W on Hf's site next to interstitial O in monoclinic HfO2 (P21/c) (charge +1, spin 1/2, about C1 symmetry, nucleus: O with 2 O at 2.03 to 2.25 Å and 3 Hf at 2.11 to 2.36 Å, part of the defect and with the most spin) was studied in PBEsol on HSE06 geometries (remark: this charge is never the stable one), where its isotropic part of the ¹⁷O hyperfine tensor equals -39.5 MHz, its ¹⁷O anisotropic HFCC A_aniso (A∥ = A_iso + 2A_aniso) equals -82.3 MHz, its ¹⁷O quadrupolar coupling constant CQ equals -6.88 MHz and its net spin within the atom's Voronoi cell equals 0.517 electrons.
an O dangling bond (backed by one Si) with added F near the interface of SiO2 on Si0.75Ge0.25(001) strained to Si (5.4 Å from interface 1 on the amorphous SiO2 side) was studied in r²SCAN (remark: one site in one model; the site was built around H, so may be tight; a lower structure may be missing; the passivant doesn't stay bonded at the defect; the defect moves or rebonds away from this site; not checked against measurements), where its E_bind(F) referenced to F interstitial 5.3 Å deep in a-SiO2, EF = EV of Si0.75Ge0.25, positive for binding equals -0.64 eV, its Eb,F (positive if bound) w.r.t. interstitial F 5.3 Å into amorphous SiO2 at EF = Si0.75Ge0.25 mid-gap equals -0.92 eV and its Eb (>0 bound) vs. interstitial F at 5.3 Å in a-SiO2, EF = E_CBM(Si0.75Ge0.25) equals -1.21 eV.
Within GGA-PBEsol, Sn (I4_1/amd) (A5 (β-Sn) structure, shear system (010)[001], other stress components free to relax) (remark: so low a stress is rough, and there may be a later peak) is found to have a true shear stress τ at γ = 1.4% of 0.34 GPa, a true shear stress τ at γ = 3.5% of 0.81 GPa, a true shear stress τ at γ = 5.2% of 1.15 GPa, a true shear stress τ at γ = 6.1% of 1.29 GPa, a true shear stress τ at γ = 7% of 1.37 GPa and a true shear stress τ at γ = 7.4% of 1.41 GPa.
Within DFT-LDA, Hf0.5Zr0.5O2 in the tetragonal P42/nmc structure with Sc replacing 12.5% of the cations, charge-balanced by vacancies on 3.12% of the O sites (epitaxially strained to the (111) plane of the polar phase at -2% biaxial strain, in its own lowest-energy orientation, single Hf14Zr14Sc4O62 SQS) (remark: not checked against measurements) is found to have a calculated E_gap (counting any defect levels) of 3.93 eV.
Sc substituting for Hf (Sc(Hf)) in HfSiO4 (I4_1/amd) (charge 0, spin 1/2, about C1 symmetry, nucleus: O with 1 Si at 1.61 Å and 2 Hf at 2.12 to 2.26 Å, 2.63 Å from the atom with the most spin) was studied in HSE (remark: a lower, rearranged state exists), where its smallest-magnitude principal value of the ¹⁷O hyperfine tensor equals 4.92 MHz, its ¹⁷O principal hyperfine coupling constant (middle by magnitude) equals 5.02 MHz, its largest-magnitude principal value of the ¹⁷O hyperfine tensor equals -16.3 MHz and its core spin-polarisation contribution to A_iso(¹⁷O) equals 5.76 MHz.
antipolar orthorhombic (Pbca) HfO2 with Ag on 6.25% of the cation sites and compensating vacancies on 4.69% of the O sites (stress-free, one quasi-random Hf30Ag2O61 cell) was studied in HSE06 on r²SCAN+rVV10 geometries (remark: not checked against measurements), where its highest occupied level relative to that of the polar Pca2_1 phase, aligned at the anions equals -0.12 eV and its lowest unoccupied level relative to that of the polar Pca21 phase, aligned at the anions equals -0.04 eV.
Within optB86b-vdW on r²SCAN geometries, Zr substituting for Os (Zr(Os)) in AlOs (Pm-3m) (chemical-potential range limited by precipitation of the pure elements or by vacancies forming spontaneously, without other compounds as competing phases) (remark: not checked against measurements) is found to have a solution energy of Zr under Os-rich conditions, relative to bulk Zr of 0.15 eV and a solution energy of Zr under Al-rich conditions, relative to bulk Zr of -0.59 eV.
Within LAK + Landauer transport, Sn at the Σ11(332)[1-10] STGB in bcc Mo (occupying Mo lattice sites, 1.07 solutes per nm²) (remark: the same calculation in r2SCAN missed its lab check on pure metals' clean boundaries; may not be converged) is found to have a solute contribution to the specific grain boundary resistance of 0.006 fΩ m², a Sharvin-corrected specific resistance of 0.963 fΩ m², a 1 − T̄ (T̄ = mean electron transmission probability) of 52.7 % and a Landauer conductance per unit area of 0.5472 ×10¹⁵ S/m².
Within harmonic transition-state theory on rev-vdW-DF2, the reaction HfCp2Cl2* + SiH3* → HfCp2Cl* + SiH3Cl* on Si-terminated HfSi(210) (axes b < c < a) (remark: this method missed its lab check on barriers; only an estimate, as no saddle converged) is found to have a base-10 logarithm of the per-site forward rate constant in s⁻¹ at 200 °C and unit coverages of -0.5, a base-10 logarithm of the per-site forward rate constant in s⁻¹ at 300 °C and unit coverages of 1.7, a base-10 logarithm of the per-site forward rate constant in s⁻¹ at 400 °C and unit coverages of 3.2 and a base-10 logarithm of the per-site reverse rate constant in s⁻¹ at 300 °C and unit coverages of 5.3.
A Si atom (in Cl4Si2; bonded to 3 Cl and Si) of the adsorbed product of the step N-Si(SiCl3)Cl2* + H → N-Si(SiCl3)Cl* + HCl (earlier: Si2Cl6 binds at N-H and loses Cl as HCl; SiCl3 = trichlorosilyl) on β-Si3N4(0001) with 6.0 NH2 and 6.0 NH per nm² (coverage 0.67 per nm²) was studied in r²SCAN ΔSCF on r²SCAN+rVV10 geometries (remark: its lab check passed, but had no case like this; the product may have lower forms), where its Si 2p3/2 binding energy (referenced to the vacuum level of the adsorbate-free surface, calibrated to one measured line) equals 107.04 eV, its binding energy offset of the silicon 2p3/2 photoemission peak from the substrate's own peak equals 2.37 eV, its initial-state contribution to the substrate-referenced silicon 2p3/2 binding-energy shift equals 2.53 eV and its final-state relaxation term in BE(Si 2p3/2) − BE(substrate Si 2p3/2) equals -0.16 eV.
SiH3(NMe2) adsorbed on Pt(111), with a quarter layer of O in fcc hollows (2×2) (molecular adsorption, coverage 0.94 nm⁻²) was studied in r²SCAN+rVV10 (remark: at best metastable, as a reacted form is lower in r2SCAN+rVV10), where its deformation energy of the substrate equals 0.25 eV, its deformation energy of the adsorbate equals 0.32 eV, its interaction energy of the deformed adsorbate and surface equals -1.79 eV and its Ec^nl contribution to E_ads equals -0.60 eV.
Within rev-vdW-DF2, HfCp(NMe2)3 adsorbed on bare W(110) (coverage 0.88 per nm², intact) (remark: the same calculation in r2SCAN+rVV10 missed its lab check; partly dissociated, with a bond stretched by over 18%) is found to have an adsorbate binding energy Eb (more negative = stronger binding) of -3.92 eV.
Within r²SCAN ΔSCF, a defect pair of Cu substituting for Ga and an As antisite on the Ga site (Cu(Ga)–As(Ga)) in ZB GaAs (charge 0, atom: Cu with 4 As at 2.32 to 2.36 Å, part of the defect) (remark: such values missed their lab check, which had only other elements; one k-point can split like atoms by about 0.3 eV) is found to have a ΔEB(Cu 2p) relative to Cu_Ga (q = -2) of 0.71 eV, a Cu 2p initial-state CLS vs. Cu_Ga (q = -2) of 0.87 eV and a final-state contribution to the Cu 2p core-level shift relative to Cu on the Ga site in charge state -2 of -0.16 eV.
the gas-phase dissociation RhCp(vtms)⁻ (rearranged) → Rh(vtms) + Cp⁻ (vtms: vinyltrimethylsilane) was studied in ωB97M-V//ωB97X-D3(BJ) (remark: not checked against measurements), where its fragmentation energy at 0 K equals 2.75 eV.
Within ωB97X-D3(BJ), the reactant complex of the gas-phase ligand exchange Sc(acac)3 + AlH3 → ScH(acac)2 + AlH2(acac) (singlet; acac: acetylacetonate) is found to have a ΔS with respect to the free reactants at 298 K and 1 bar of -155.2 J/(mol K) and a Hirshfeld partial charge summed over the first reactant's atoms of 0.31 e.
Within RPBE//rev-vdW-DF2, acac adsorbed on Ir(100) (acac: acetylacetonate) (remark: the same calculation in rev-vdW-DF2 missed its lab check) is found to have a formation energy relative to CH4(g), H2O(g) and H2(g) of 6.08 eV.
Within GGA-PBEsol, the band of the in-plane vibration of H bonded to three Ru (the lower in wavenumber of 2 such; 3 modes per cell) at the reacting site before the step SiH2* → SiH* + H* (earlier: SiH4 dissociates at its bond to H, then the fragment gives H to the face) on bare Ru(0001) (1.0 nm² cell) (remark: such values missed their lab check in r2SCAN+rVV10; one H had left the Si atom beforehand, which the equation doesn't show) is found to have an intensity-weighted ⟨ν̃_harm⟩ of 707 cm⁻¹.
a silicon vacancy close to the Si(001)/Si2N2O interface (0.9 Å into the Si from interface 2, at a site bonded to 1 N + 1 O + 2 Si) was studied in HISS (remark: one site in one model; one charge is only metastable; its rebonding leaves an atom further out short of a bond; the same calculation in HSE06 missed its lab check), where its trap energy ET − EV for the +2/+1 transition, referenced to the Si valence band equals -0.03 eV.
A Zn atom (bonded to 4 O; 2.90 Å from the defect) at interstitial H (charge +1; as a hydroxyl; nearest metals Ga at 2.5 Å, In at 2.7 Å, Zn at 2.7 Å, Zn at 2.7 Å and Zn at 2.9 Å) in amorphous In-Ga-Zn-O (In:Ga:Zn = 1:1:2) was studied in LAK on r²SCAN geometries (remark: such values missed their lab check; a learned potential made the glass), where its zinc-67 quadrupolar coupling C_Q equals 28.4 MHz.
Within RPBE, Cu at the Ir(111)/β-Si3N4(0001) coincidence interface (areal solute density 1/1.60 nm⁻², commensurate 25:3 surface cells, θ = 30°, ε(Si3N4) = 3.2%, 3.2%) (remark: the same calculation in r2SCAN missed its lab check; an idealized interface, with no sites tried inside the Si3N4; the fracture surfaces are metastable; includes a transfer of charge that parted faces wouldn't have) is found to have a Rice-Wang change in cleavage work per impurity atom (negative when embrittling), impurity left on the Si3N4 side of the cleaved interface of 1.00 eV.
The etch step (*Ge)(*Si)GeCl2 + Cl(g) → (*Ge)GeCl3 + *Si• (Cl• breaking the Ge-Si back bond, from the Ge side; once the site has reacted with 1 Cl2) on Si0.5Ge0.5(100) 2×1 with a single Cl bonded to each dimer atom (at a site where one Ge atom starts bonded to Cl at 2.18, Cl at 2.27, Si at 2.44, Ge at 2.53 Å, 1.22 nm² cell) was studied in transition-state theory on HSE06-D3(BJ)//r²SCAN+rVV10 with a CCSD(T) cluster correction (remark: this method missed its lab check on barriers; includes the strain of a crowded layer; one random arrangement of the alloy; semilocal DFT tends to lower or remove radicals' barriers; the path was followed in a higher electronic state; the saddle may be that of another motion; without the halogen atom's spin-orbit coupling), where its log10(rate/s⁻¹) per free site, from the gas at 1 Torr and 25 °C equals 4.1, its log10(rate/s⁻¹) per free site, from the gas at 1 Torr and 250 °C equals 4.2 and its log10(rate/s⁻¹) per free site, from the gas at 1 Torr and 600 °C equals 4.2.
Within r²SCAN, an O vacancy close to the interface between Al2O3 and 4H-SiC(0001) (1.8 Å deep in a-Al2O3 on C-face 4H-SiC (000-1), interface 2, 3 Al neighbours) (remark: one site in one model; the same calculation in HSE06 missed its lab check) is found to have a thermodynamic transition level ε(+1/0) relative to the 4H-SiC valence band maximum of 0.75 eV.
Within HSE, Mo substituting for Zn (Mo(Zn)) in inverse spinel SnZn2O4 (P4_122) (Wyckoff 4a site, 6-fold coordinated by O, mean neighbour distance 2.13 Å) (remark: a lower state may be missing; less sure for a partly filled d or f shell; the host's gap may be too narrow) is found to have a (+4/+3) CTL above the VBM of 0.60 eV, a (+4/+3) CTL below the CBM of 2.72 eV, a (+3/+2) CTL above the VBM of 1.43 eV, a (+3/+2) CTL below the CBM of 1.89 eV, a (+2/+1) CTL above the VBM of 2.28 eV and a (+2/+1) CTL below the CBM of 1.03 eV.
An N atom (bonded to 2 C and Zr; accepting an H bond from O) of intact adsorbed ZrCp(NMe2)3 on amorphous Al2O3 with a surface OH density of 7.2 nm⁻² (adsorption density 0.45 nm⁻²) was studied in PBEsol ΔSCF on r²SCAN+rVV10 geometries (remark: not checked against measurements; one small patch, and a learned potential made the glass; the surface is metastable, as it has a lower form; at best metastable, as a reacted form is lower; a bond of the surface opens), where its N 1s core-level shift (CLS) vs. gas-phase CpZr(NMe2)3 N bonded to 2 C and Zr, mean of 3 alike atoms equals 0.24 eV.
An O atom (bonded to 3 In and 1 Zn; 2.79 Å from the defect) at an O vacancy (charge +2; the missing O was bonded to 2 In and 2 Zn; nearest metals In at 2.1 Å, Zn at 2.4 Å, In at 2.5 Å, Zn at 2.7 Å and Zn at 2.9 Å) in amorphous In-Ga-Zn-O (In:Ga:Zn = 5:1:3) was studied in r²SCAN (remark: such values missed their lab check; a learned potential made the glass; includes a lasting rearrangement of the glass; the sign means little, as η is near 1), where its ¹⁷O C_Q equals 2.43 MHz and its EFG tensor asymmetry equals 0.93.
Within r²SCAN, an O atom (bonded to 3 In and 1 Zn; 2.83 Å from the defect) at interstitial H (charge -1; as H on metal; nearest metals Zn at 1.8 Å, In at 2.0 Å, In at 3.3 Å, In at 3.3 Å and In at 3.4 Å) in amorphous ternary oxide containing indium and zinc in a mole ratio of 5 to 1 (remark: not checked against measurements; a learned potential made the glass; usually not the lowest form at this charge; without the cell's charged background, about 0.2 eV higher per unit of positive charge; with the core hole its sign may differ) is found to have an initial-state contribution to the O 1s binding energy shift from the average over O atoms in the defect-free film of -0.13 eV and an O 1s binding energy shift in the initial-state approximation, relative to the same atom without the defect of -0.32 eV.
Ge substituting for Zr (Ge(Zr)) in orthorhombic ZrPbO3 was studied in HSE (remark: a further charge may be stable), where its lower end of the stable charge-state range equals -2 e.
Within r²SCAN+rVV10, the reaction P-O + CH3OH → P-OCH3 + H-O of one molecule with one P-O bond in PSG with a 1:8 P:Si atomic ratio (modeled as Si32P4O74) (one 1.58 Å P–O bond chosen for a low transition state, attacked P bonded to 4 O, leaving O bonded to 1 P and 1 Si at 137° to the bond, in the product) (remark: the glass is a bond-switching model) is found to have a d(P–O) between the attacked and leaving atoms of 3.19 Å, a P–O distance (attacked atom to the molecule's O) of 1.56 Å, an O–H distance (O from the molecule, H the transferred atom) of 3.76 Å and a distance between the leaving-group oxygen and the transferring hydrogen of 0.99 Å.
The reaction H(surface) + HI(g) → I(surface) + H2(g) on 4H-SiC(0001)–H (one H per topmost Si) after I substitution at 6.1 sites per nm² (lateral cell area of 0.98 nm²) was studied in HSE06//r²SCAN+rVV10 (remark: r2SCAN+rVV10 missed its lab check on metals; on the hexagonally stacked one of this polytype's two terraces), where its average ΔE of reaction over the coverage range from zero to the present coverage equals -0.12 eV and its average reaction energy from 3.1 per nm² to this coverage equals 0.31 eV.
Within HSE06 on r²SCAN geometries, an O atom (bonded to 1 Ga and 2 Zn; 2.82 Å from the defect) (the lower in coupling of 2 such) at an O vacancy holding two H (charge 0; as two H on metals; the missing O was bonded to 2 Ga and 1 Zn; nearest metals Ga at 2.0 Å, Zn at 2.0 Å, Ga at 2.3 Å, Ga at 3.2 Å and Ga at 3.2 Å) in amorphous ternary oxide containing gallium and zinc in a mole ratio of 2 to 1 (remark: such values missed their lab check; a learned potential made the glass) is found to have a ¹⁷O C_Q of 5.50 MHz.
the surface reaction CHCHCCHCHCHCC* + O* ⟶ CHCHCCCHCHCC* + OH* on the Rh(100) slab was studied in optB88-vdW//rev-vdW-DF2 (remark: not checked against measurements), where its ΔE of reaction with adsorbates at infinite separation equals 0.21 eV.
Ge substituting for Te (Ge(Te)) in zinc-blende CdTe (F-43m) (growth conditions chosen to minimise the dopant's formation energy, chemical potentials of 0 eV (Ge) and -1.03 eV (Te) referenced to the elements) was studied in r²SCAN+rVV10 with HSE06 band edges (remark: not checked against measurements), where its formation energy E_f of the defect with charge +3 for a Fermi level at the top of the valence band equals 1.90 eV, its formation energy E_f of the defect with charge +2 for a Fermi level at the top of the valence band equals 1.65 eV, its formation energy E_f of the defect with charge +1 for a Fermi level at the top of the valence band equals 2.05 eV, its formation energy E_f of the defect with charge 0 for a Fermi level at the top of the valence band equals 2.26 eV and its formation energy E_f of the defect with charge -2 for a Fermi level at the top of the valence band equals 4.22 eV.